a free-standing (0001) film of 3 cation layers cut from wurtzite (P63mc) ZnO, 2×2 cell, with 1 × (O²⁻ added on the positive face and O²⁻ taken off on the negative face) per 36 Å² cell; r²SCAN+rVV10 (remark: not checked against measurements); avg. cation Bader charge, cation layer no. 1 from positive polar face 1.24 e; avg. cation Bader charge, cation layer no. 2 from positive polar face 1.26 e; avg. cation Bader charge, cation layer no. 3 from positive polar face 1.21 e
Pca2_1 ZrO<sub>2</sub> (100) slab in vacuum (6 cation layers), polar axis: c, biaxial strain: -3%, adsorbates: none; r²SCAN+rVV10 (remark: not checked against measurements); layer-averaged cation Bader charge (cation layer 1 from the surface, mean of top and bottom) 2.59 e; layer-averaged cation Bader charge (cation layer 2 from the surface, mean of top and bottom) 2.66 e; layer-averaged cation Bader charge (cation layer 3 from the surface, mean of top and bottom) 2.67 e